Simulation summary

NiPdGeSi (space group #99), ε_biax = -0.8% in the (100) plane / r2SCAN / calculated Eg: 0.00 eV
NbMoN2 (space group #123) / PBEsol / calculated Eg: 0.00 eV
Ge2SiN4 (space group #9), uniaxial strain ε = -1% along [010] / HSE06 / calculated Eg: 4.29 eV
Fe2KS6 (space group #227), at p = 8 GPa / RPBE (remark: not the ground state) / calculated Eg: 0.00 eV
ordered In0.5Ga0.5P0.5Sb0.5 (space group #160), biaxially strained by -1.5% in the (0001) plane, cell otherwise fixed / B3LYP / calculated Eg: 0.00 eV
ZnGa (space group #123), with the lattice vectors of AgZn / r2SCAN / calculated Eg: 0.00 eV
ordered Hf0.25Zr0.75O2 (space group #115), ε = -3% along [110], all other strain components zero / revPBE / calculated Eg: 4.17 eV
Pb3ZrNb2O9 (space group P4mm), -0.8% uniaxial strain along [001] / r2SCAN / calculated Eg: 0.00 eV
ZrSSe, 2D sheet, strained -0.8% along both in-plane axes / WC+SOC / calculated Eg: 0.35 eV
PbB2SnO6 (space group #148) / r2SCAN / calculated Eg: 3.76 eV
ordered GaP0.25As0.5Sb0.25 (space group #6), ε_biax = -1.5% in the (100) plane / LDA / calculated Eg: 0.00 eV
SnHfSe2S2, 2D sheet, uniaxial ΔL/L0 = +0.8% along the in-plane direction orthogonal to a shortest lattice vector / PBE / calculated Eg: 0.00 eV